Calculated properties

Na$_{2}$CoO$_{3}$ (Cmme) was studied in DFT (r2SCAN), where its maximum local magnetic moment equals 2.75 μB, its net magnetization equals 0.00 T and its min(E$_{non}$-FM) − E$_{FM}$ equals -302 meV per magnetic atom.

Within r2SCAN+U, MoSbO4 (I41md) is found to have a maximum local magnetic moment of 1.68 μB, a net magnetization of 0.00 T and a min(E$_{non}$-FM) − E$_{FM}$ of -39 meV per magnetic atom.